Computed values

When Pt5AgSi (space group No. 123) (averaged over orientations, single crystal with fully diffuse surfaces) is calculated with r2SCAN + spin-orbit coupling + a Boltzmann size-effect model (remark: not checked against measurements; its bulk resistivity comes from a calculation that missed its lab check), the film resistivity ρ at t = 5 nm, T = 295 K is 30.8 μΩ·cm, the film resistivity ρ at t = 10 nm, T = 295 K is 24.7 μΩ·cm, the film resistivity ρ at t = 20 nm, T = 295 K is 21.4 μΩ·cm and the film resistivity ρ at t = 50 nm, T = 295 K is 19.5 μΩ·cm.
We ran r2SCAN + a Boltzmann size-effect model on rock-salt SnAs (space group Fm-3m) (averaged over orientations, single crystal with fully diffuse surfaces) (remark: not checked against measurements; its bulk resistivity comes from a calculation that missed its lab check; the phonons aren't converged) and found that its film resistivity ρ at t = 5 nm, T = 295 K is 19.7 μΩ·cm, its film resistivity ρ at t = 10 nm, T = 295 K is 14.5 μΩ·cm, its film resistivity ρ at t = 20 nm, T = 295 K is 11.8 μΩ·cm and its film resistivity ρ at t = 50 nm, T = 295 K is 10.3 μΩ·cm.
We ran r2SCAN + a Boltzmann size-effect model on Ni2ScAl (space group No. 225) ((111) top surface, current in that plane and perpendicular to [10-1], single crystal with fully diffuse surfaces) (remark: not checked against measurements; its bulk resistivity comes from a calculation that missed its lab check) and found that its film resistivity ρ at t = 5 nm, T = 295 K is 28.2 μΩ·cm, its film resistivity ρ at t = 10 nm, T = 295 K is 20.4 μΩ·cm and its film resistivity ρ at t = 20 nm, T = 295 K is 16.7 μΩ·cm.
We ran r2SCAN + a Boltzmann size-effect model on MgCu2 (space group Fd-3m) ((001) top surface, current in that plane and perpendicular to [110], single crystal with fully diffuse surfaces) (remark: not checked against measurements; its bulk resistivity comes from a calculation that missed its lab check) and found that its film resistivity ρ at t = 5 nm, T = 295 K is 9.94 μΩ·cm, its film resistivity ρ at t = 10 nm, T = 295 K is 7.66 μΩ·cm and its film resistivity ρ at t = 20 nm, T = 295 K is 6.25 μΩ·cm.
When Mo3B2 (space group No. 127) ((101) top surface, current along [010], single crystal with fully diffuse surfaces) is calculated with r2SCAN + a Boltzmann size-effect model (remark: not checked against measurements; its bulk resistivity comes from a calculation that missed its lab check), the film resistivity ρ at t = 5 nm, T = 295 K is 26.8 μΩ·cm, the film resistivity ρ at t = 10 nm, T = 295 K is 22.7 μΩ·cm and the film resistivity ρ at t = 20 nm, T = 295 K is 20.7 μΩ·cm.
When CuAu-type MgIn ((111) top surface, current in that plane and perpendicular to [1-10], single crystal with fully diffuse surfaces) is calculated with r2SCAN + a Boltzmann size-effect model (remark: not checked against measurements; its bulk resistivity comes from a calculation that missed its lab check), the film resistivity ρ at t = 5 nm, T = 295 K is 13.5 μΩ·cm, the film resistivity ρ at t = 10 nm, T = 295 K is 9.86 μΩ·cm and the film resistivity ρ at t = 20 nm, T = 295 K is 7.84 μΩ·cm.
When AuAl (space group No. 11) (averaged over orientations, single crystal with fully diffuse surfaces) is calculated with RPBE + a Boltzmann size-effect model (remark: not checked against measurements; its bulk resistivity comes from a calculation that missed its lab check), the film resistivity ρ at t = 5 nm, T = 295 K is 29.0 μΩ·cm, the film resistivity ρ at t = 10 nm, T = 295 K is 21.5 μΩ·cm, the film resistivity ρ at t = 20 nm, T = 295 K is 17.6 μΩ·cm and the film resistivity ρ at t = 50 nm, T = 295 K is 15.2 μΩ·cm.
We ran r2SCAN + a Boltzmann size-effect model on CrB-type niobium monoboride ((010) top surface, current along [001], single crystal with fully diffuse surfaces) (remark: not checked against measurements; its bulk resistivity comes from a calculation that missed its lab check) and found that its film resistivity ρ at t = 5 nm, T = 295 K is 20.6 μΩ·cm, its film resistivity ρ at t = 10 nm, T = 295 K is 14.8 μΩ·cm and its film resistivity ρ at t = 20 nm, T = 295 K is 11.5 μΩ·cm.
We ran PBEsol + a Boltzmann size-effect model on B2 ruthenium monoaluminide (averaged over orientations, single crystal with fully diffuse surfaces) (remark: not checked against measurements; its bulk resistivity comes from a calculation that missed its lab check) and found that its film resistivity ρ at t = 5 nm, T = 295 K is 12.0 μΩ·cm, its film resistivity ρ at t = 10 nm, T = 295 K is 9.23 μΩ·cm, its film resistivity ρ at t = 20 nm, T = 295 K is 7.78 μΩ·cm and its film resistivity ρ at t = 50 nm, T = 295 K is 6.94 μΩ·cm.
We ran r2SCAN + a Boltzmann size-effect model on hafnium lead carbide MAX phase ((11-20) top surface, current in that plane and perpendicular to [1-100], single crystal with fully diffuse surfaces) (remark: not checked against measurements; its bulk resistivity comes from a calculation that missed its lab check) and found that its film resistivity ρ at t = 5 nm, T = 295 K is 93.0 μΩ·cm, its film resistivity ρ at t = 10 nm, T = 295 K is 72.8 μΩ·cm and its film resistivity ρ at t = 20 nm, T = 295 K is 62.2 μΩ·cm.
We ran r2SCAN + a Boltzmann size-effect model on fluorite-type AuGa2 (averaged over orientations, single crystal with fully diffuse surfaces) (remark: not checked against measurements; its bulk resistivity comes from a calculation that missed its lab check) and found that its film resistivity ρ at t = 5 nm, T = 295 K is 20.4 μΩ·cm, its film resistivity ρ at t = 10 nm, T = 295 K is 15.4 μΩ·cm, its film resistivity ρ at t = 20 nm, T = 295 K is 12.8 μΩ·cm and its film resistivity ρ at t = 50 nm, T = 295 K is 11.2 μΩ·cm.
We ran r2SCAN + a Boltzmann size-effect model on CaCu5-type SrCu5 (space group P6/mmm) ((10-11) top surface, current in that plane and perpendicular to [-12-10], single crystal with fully diffuse surfaces) (remark: not checked against measurements; its bulk resistivity comes from a calculation that missed its lab check) and found that its film resistivity ρ at t = 5 nm, T = 295 K is 28.4 μΩ·cm, its film resistivity ρ at t = 10 nm, T = 295 K is 19.5 μΩ·cm and its film resistivity ρ at t = 20 nm, T = 295 K is 14.8 μΩ·cm.